CeThPt₆ [#123] was studied in r2SCAN meta-GGA, where its sizes of spin moments (with spin-orbit coupling, Ce) equals 0.39 μB.